[rSCAN] trigonal potassium lithium beryllium arsenide (KLiBe2As2) in P-3m1, with the lattice vectors of KLiBe2P2: calculated band gap = 1.3 eV
[DFT-HSE06] BeCdO2 in I-42d, +1% uniaxial strain along [100]: calculated band gap = 2.9 eV
[DFT-HSE06] tetragonal ordered Mg0.6Cd0.4O in I4/mmm: calculated band gap = 2.2 eV
[WC] monoclinic Sr2SiF8 in C2/m, +3% uniaxial deformation along [001]: calculated band gap = 6.7 eV
[DFT-HSE06] hexagonal zirconium niobium arsenide (ZrNbAs2) in P-6m2: calculated band gap = 0.0 eV
[DFT-HSE06] tetragonal Ba2YO3F in P4/nmm: calculated band gap = 4.9 eV
[DFT-r2SCAN] rhombohedral Mo-Ag compound MoAg2 in R-3m: calculated band gap = 0.0 eV
[DD-RSH-CAM] monoclinic indium tin oxide (In4SnO8) in C2/m: calculated band gap = 4.1 eV
[MS2] tetragonal Ta-Mo-Ir compound TaMo5Ir2 in P-4m2: calculated band gap = 0.0 eV
[RS-DDH+SOC] MgZn4Se2Te3 in R3m: calculated band gap = 1.4 eV
[DFT-HSE06] monoclinic V-Ni compound VNi5 in C2/m, +0.5% uniaxial deformation along [001]: calculated band gap = 0.0 eV
[BEEF-vdW] monoclinic BiSbV2O8 in P2, +3% equibiaxial strain in (100): calculated band gap = 2.4 eV